clean m-ZrO2(-111), surface Zr atom (bonded to 6 O and H; 1.4 Å below the adsorbate-free surface's top heavy atom; one of 3 alike) beside intact adsorbed Si2H6, coverage 0.75 × 10¹⁴ cm⁻²
functional: r2SCAN+rVV10
remark: at best metastable, as a reacted form is lower
shortest bond length Zr-O: 2.11 Å
longest bond length Zr-O: 2.17 Å
bond length Zr-H: 2.20 Å